Q: What does r²SCAN+U give for Mg₁₄NiCoO₁₆ (Pmmm)?
A: The r.m.s. amplitude of vibration of magnesium parallel to the a axis at 298 K is 0.063 Å, the rms vibrational amplitude of Mg in the b direction at 298 K is 0.063 Å, the r.m.s. amplitude of thermal vibration of Mg along the c-axis at T = 298 K is 0.063 Å, the r.m.s. amplitude of vibration of nickel parallel to the a axis at 298 K is 0.058 Å, the rms vibrational amplitude of Ni in the b direction at 298 K is 0.057 Å and the r.m.s. amplitude of thermal vibration of Ni along the c-axis at T = 298 K is 0.059 Å.